Computed values

We ran DFT (r2SCAN) on cubic ZrV2H4 (Fd-3m) (spin polarization neglected) and found that its volume is 8.5 Å³ per atom.

When tetragonal RbPd5BiS2 (P4/mmm) is calculated with r²SCAN+rVV10, the volume is 19.4 Å³ per atom.

We ran r²SCAN+rVV10 on rhombohedral Cs4HgP2 (R-3m) and found that its volume is 43.7 Å³ per atom.

We ran DFT (r2SCAN) on LaBi3O4S2 (Pm) and found that its volume is 18.6 Å³ per atom.